Calculated properties

formula  space group  case  functional  result
alpha-MoSi2  -  (110) surface, 6.8 Å film  DFT-PBE  mean distance to the nearest neighbour 2.568 Å; distance between the film's outermost nuclei 4.531 Å; shortest distance between two atoms 2.535 Å
BaMn2P2  -  (101) surface slab, about 11 Å thick, with Sb for the outermost P  DFT-PBEsol  mean distance to the nearest neighbour 2.464 Å; height between the outermost atoms 10.65 Å; distance from a replaced site to the nearest atom of the rest of the film 2.505 Å
hexagonal NbAl5  P6_322  (10-10) surface, 4.3 Å film  DFT-PBE  mean distance to the nearest neighbour 2.707 Å; distance between the film's outermost nuclei 2.892 Å; shortest distance between two atoms 2.679 Å
WMoTe4  Pmn21  sheet, 2 layers  PBE+D3(BJ)  mean distance to the nearest neighbour 2.740 Å; height between the outermost atoms 10.98 Å; mean spacing of the layers 6.822 Å
GeSiN2O  P21  (001) surface, 14.4 Å film  DFT-PBEsol  mean distance to the nearest neighbour 1.700 Å; distance between the film's outermost nuclei 12.78 Å; shortest distance between two atoms 1.636 Å
trigonal TaMoN2  P-3m1  (10-10) surface, 7.5 Å film  DFT-PBE  mean distance to the nearest neighbour 2.138 Å; distance between the film's outermost nuclei 6.282 Å; shortest distance between two atoms 2.100 Å
hcp Ni  P6_3/mmc  (0001) surface, 10.0 Å film  DFT-PBEsol  mean distance to the nearest neighbour 2.433 Å; distance between the film's outermost nuclei 7.978 Å; shortest distance between two atoms 2.430 Å
HgGeBr5Cl  -  sheet  DFT-PBEsol  mean distance to the nearest neighbour 2.478 Å; height between the outermost atoms 3.022 Å; lattice constant a 6.602 Å; lattice constant b 6.737 Å; mean distance from Cl to its nearest neighbour 2.285 Å; mean distance from Br to its nearest neighbour 2.501 Å